Calculated properties

Within r2SCAN, Mg2Co3O8 (No. 12) is found to have a formation energy of -1.69 eV per atom. Within r2SCAN+rVV10, the (100) surface of Eu (Cmme) is found to have a work function of 2.55 eV. When Eu (bcc, Im-3m) is measured, the work function is 2.5 eV. YZnPO (No. 129) was studied in r2SCAN+rVV10, where its shear modulus equals 44 GPa and its Young's modulus equals 114 GPa. A neutral N vacancy in ScHf3N4 (C2/m) was studied in r2SCAN, where its change of the net moment by a vacancy equals 0.00 μB. Within r2SCAN+rVV10, AlNbCl8 (No. 63) is found to have a net magnetic moment of 0.00 μB per atom. The (110) face of ordered Mg0.25Hg0.75Te (No. 215) (against: CdTe) was studied in band alignment in G0W0 (on r2SCAN's bands), where its ionisation energy by G0W0 equals 5.96 eV, its electron affinity by G0W0 equals 5.16 eV, its barrier for electrons from CdTe by G0W0 equals -0.67 eV, its barrier for holes from CdTe by G0W0 equals -0.34 eV and its limiting barrier from CdTe by G0W0 equals -0.67 eV. Within r2SCAN, Pt3Bi2Se2 (C2/m) is found to have a bulk modulus of 67 GPa. Within r2SCAN, the (101) face of ZrTaSi (No. 62) is found to have a surface energy of 2.28 J/m².